Calculations on CsZnPuCl6 (space group P312, No. 149) with r²SCAN+U yield a formation energy of -2.04 eV/atom.
With DFT-r2SCAN, we obtain for Ba5RhIn (space group C2/c, No. 15) a nearest neighbours (Ba–Rh) of 2.98 Å and a nearest neighbours (Ba–In) of 3.59 Å.
With DFT-HSE06, we obtain for Rb2OsCl4F2 (space group I4/mmm) a calculated least direct gap of 2.21 eV.
With DFT-r2SCAN, we obtain for AgZn2In2 (space group P4/mbm, No. 127) an interband ε2 (0.5 eV) of 101, an interband ε2 (0.75 eV) of 74, an interband ε2 (1 eV) of 61, an interband ε2 (1.25 eV) of 45, an interband ε2 (1.5 eV) of 35 and an interband ε2 (2 eV) of 18.
Calculations on GeAsTe2 (space group Pmmm, No. 47) with r²SCAN+rVV10 yield a resistivity times mean free path along worst axis of 9.98 ×10⁻¹⁶ Ω m².
Calculations on MoNiPt6 (space group C2/m) with DFT-r2SCAN yield an electrons per atom (filled shells, Mo 4d) of 5.1, a band centre from the Fermi level (filled shells, Mo 4d) of -3.51 eV, an electrons per atom (filled shells, Ni 3d) of 8.7, a band centre from the Fermi level (filled shells, Ni 3d) of -2.06 eV, an electrons per atom (filled shells, Pt 5d) of 8.9 and a band centre from the Fermi level (filled shells, Pt 5d) of -3.74 eV.
Calculations on Ag3OsBr6Cl2 (space group C2/m, No. 12) with r²SCAN+rVV10 yield a states at Fermi level with spin-orbit coupling of 0.29 per eV per atom.
With DFT-r2SCAN, we obtain for Ho4NiGa12 (space group Im-3m, No. 229) a plasma frequency of 3.37 eV, a rms Fermi velocity of 6.43 ×10⁵ m/s and a resistivity times mean free path of 30.0 ×10⁻¹⁶ Ω m².
With DFT-r2SCAN, we obtain for Mg3Pd2Pt2 (space group C2/m, No. 12) an interband ε2 (0.5 eV) of 72, an interband ε2 (0.75 eV) of 47, an interband ε2 (1 eV) of 25, an interband ε2 (1.25 eV) of 19, an interband ε2 (1.5 eV) of 16 and an interband ε2 (2 eV) of 12.
With DFT-r2SCAN, we obtain for ScMg3 (space group Pm-3m, No. 221) a reflectance (450 nm) of 55 %, a reflectance (550 nm) of 48 %, a reflectance (633 nm) of 53 % and a reflectance (650 nm) of 56 %.
Calculations on FrAs4O6I (space group P6/mmm, No. 191) with DFT-HSE06 yield a calculated least direct gap of 4.17 eV, a calculated band gap with spin-orbit coupling of 3.50 eV and a calculated least direct gap with spin-orbit coupling of 4.09 eV.
Calculations on La3Co7B2 (space group C2/m, No. 12) with DFT-r2SCAN yield a magnetisation of 0.24 T and a spin polarisation at Fermi level of -26 %.
With r²SCAN+rVV10, we obtain for TlAuThTe3 (space group Cmcm, No. 63) a calculated least direct gap with spin-orbit coupling of 1.27 eV.
With r²SCAN+rVV10, we obtain for Ba4N2F (space group R-3m, No. 166) a permittivity at 633 nm (ε1) of 7.6 and a permittivity at 633 nm (ε2) of 3.1.
With DFT-r2SCAN, we obtain for Ga3Al11 (space group Immm) a nearest neighbours (Al–Al) of 2.63 Å and a nearest neighbours (Ga–Al) of 2.73 Å.
Calculations on Mg2CuAuBi2 (space group Pm, No. 6) with DFT-r2SCAN yield a nearest neighbours (Cu–Bi) of 2.72 Å, a nearest neighbours (Mg–Au) of 2.77 Å, a nearest neighbours (Mg–Cu) of 2.78 Å and a nearest neighbours (Au–Bi) of 2.84 Å.
With r²SCAN+rVV10, we obtain for KBaI2Br (space group Cmcm, No. 63) a volume of 43.2 Å³/atom.
With r²SCAN+U, we obtain for CoV(PO4)2 (space group P21/m, No. 11) an elastic constant (C11) of 143 GPa, an elastic constant (C12) of 6.6 GPa, an elastic constant (C13) of 64.4 GPa, an elastic constant (C22) of 124 GPa, an elastic constant (C23) of 6.3 GPa and an elastic constant (C33) of 169 GPa.
With DFT-r2SCAN, we obtain for HoRh2Si2 (space group I4/mmm, No. 139) a field gradient Vzz (Rh) of -1.35 ×10²¹ V/m², a field gradient's asymmetry (Rh) of 0.00, a field gradient Vzz (Si) of 0.61 ×10²¹ V/m² and a field gradient's asymmetry (Si) of 0.00.
Calculations on NaPaCl14 (space group P1) with r²SCAN+rVV10 yield a field gradient Vzz (Na) of -0.71 ×10²¹ V/m², a field gradient's asymmetry (Na) of 0.45, a quadrupole coupling size (Na) of 1.77 MHz, a highest NQR line (Na) of 0.917 MHz, a field gradient Vzz (Pa) of -4.41 ×10²¹ V/m² and a field gradient's asymmetry (Pa) of 0.57.
With DFT-r2SCAN, we obtain for AgSc(SeO3)2 (space group Pnma, No. 62) a mean Bader basin volume (Ag) of 20.4 Å³, a mean Bader basin volume (Sc) of 8.4 Å³, a mean Bader basin volume (Se) of 15.2 Å³ and a mean Bader basin volume (O) of 14.1 Å³.
Calculations on Ca3BiP (space group P4/mbm) with r²SCAN+rVV10 yield an electron density of states mass of 0.23 m_e, an effective density of conduction states at 300 K of 2.8e+18 per cm³, a distance to the next conduction band of 0.24 eV, a hole mass of 0.28 m_e, a hole density of states mass of 0.44 m_e and an effective density of valence states at 300 K of 7.4e+18 per cm³.
Calculations on Sr3BiP (space group Pnma, No. 62) with r²SCAN+rVV10 yield a volume of 36.9 Å³/atom.
Calculations on NiSe3O9 (space group Cc, No. 9) with r²SCAN+U yield a field gradient Vzz (Ni) of 2.93 ×10²¹ V/m², a field gradient's asymmetry (Ni) of 0.12, a quadrupole coupling size (Ni) of 11.5 MHz and a highest NQR line (Ni) of 5.75 MHz.
Calculations on LaPd3In2 (space group Pnma, No. 62) with DFT-r2SCAN yield a states at the Fermi level of 0.40 per eV per atom.
With r²SCAN+rVV10, we obtain for MgHgTe2 (space group P3m1, No. 156) an electron mass (in the ab plane) of 0.069 m_e and an electron mass (along c) of 0.13 m_e.
With DFT-r2SCAN, we obtain for Ba2MgZn4Sn3 (space group P-4m2) a states at the Fermi level of 0.33 per eV per atom.
With r²SCAN + spin-orbit coupling, we obtain for Rb2AgRhBr6 (space group P-3m1, No. 164) a valence spin splitting of 0.00 meV, a valence spin splitting coefficient α of 0.00 eV Å, a conduction spin splitting of 0.00 meV and a conduction spin splitting coefficient α of 0.00 eV Å.
Calculations on Na2VPN4 (space group I-4, No. 82) with r²SCAN + spin-orbit coupling yield a valence spin splitting of 0.00 meV and a conduction spin splitting of 0.00 meV.
Calculations on RuSbTe (space group P21, No. 4) with DFT-r2SCAN yield a bulk over shear modulus of 1.46, a longitudinal sound speed of 5.07 km/s, a transverse sound speed of 3.03 km/s, a mean sound speed of 3.35 km/s, a Debye temperature of 354 K and a minimum lattice thermal conductivity of 0.78 W/(m K).
Calculations on KPb2BiCl8 (space group P2/m, No. 10) with r²SCAN+rVV10 yield a hole mass (at 2° from c) of 0.88 m_e, a hole mass (along b) of 1.0 m_e and a hole mass (at 2° from the normal to the bc plane) of 1.2 m_e.
Calculations on UTiCl6 (space group C2/m, No. 12) with r²SCAN+U+rVV10 yield an electron mass within layers of 0.84 m_e, an electron density of states mass of 6.8 m_e, an effective density of conduction states at 300 K of 4.5e+20 per cm³, a distance to the next conduction band of its spin of 0.00 eV, a hole mass of 1.7 m_e and a hole mass within layers of 1.1 m_e.